Computed values

| Crystal | Space group | Case | measured | Method | Remark | Surface formation energy [J m⁻²] |
|---|---|---|---|---|---|---|
| TiNbSi₂ (010) surface | Cmmm | 9.0 Å thin film | - | DFT (LDA) | doubtful: it includes the strain energy of another functional's geometry | 1.55 |
| TaNbSb₂ (100) surface | Imm2 | 3.7 Å thin film | - | DFT (LDA) | - | 1.59 |
| Mo₃Ag₂ (100) surface | C2/m | 13.6 Å thin film | - | rev-vdW-DF2 | doubtful: it includes the strain energy of another functional's geometry | 2.77 |
| HfNF | P-1 | (001) surface, 10.6 Å film | - | DFT-PBE | - | 1.30 |
| MoReS₂Te₂ (110) surface | Imm2 | 5.1 Å thin film | - | DFT-PBE | - | 0.45 |
| PbSbS₂Br (100) surface | C2/m | 6.8 Å thin film | - | DFT-r2SCAN | - | 0.27 |
| HfPtS₂Se₂ (110) surface | Imm2 | 5.3 Å thin film | - | DFT-PBE | - | 0.45 |
| SnSiO₄ (010) surface | P2₁/c | 4.6 Å thin film | - | DFT-PBEsol | - | 1.12 |
| NiAuSn₈ (010) surface | C222 | 5.7 Å thin film | - | DFT-PBEsol | doubtful: it includes the strain energy of another functional's geometry | 0.50 |
| Ta2S5 | Pmmn | (010) surface, 7.5 Å film | - | DFT-PBEsol | - | 0.61 |
| AlB2-type LuB2 | P6/mmm | (11-20) surface, 8.0 Å film | - | DFT-r2SCAN | - | 2.61 |
| rock salt MgO (110) surface | - | 16.4 Å thin film | MgO (Fm-3m): mean surface energy 1 J/m² (298 K, in vacuum) | MACE-MPA-0 (machine-learned potential) | - | 1.97 |
| Y₂HfO₅ (001) surface | Cmcm | 5.4 Å thin film | - | DFT-PBE | - | 1.30 |
| InGaAlP₃ (010) surface | Imm2 | 6.0 Å thin film | - | PET-MAD-S 1.6 (machine-learned potential) | - | 0.91 |
| IrPd₂NiGe₂ (100) surface | P4/nmm | 5.6 Å thin film | - | PET-OMat-S (machine-learned potential) | - | 1.31 |
| Cd₃F₂Br₄ (100) surface | I4/mmm | 4.0 Å thin film | - | DFT (LDA) | - | 0.33 |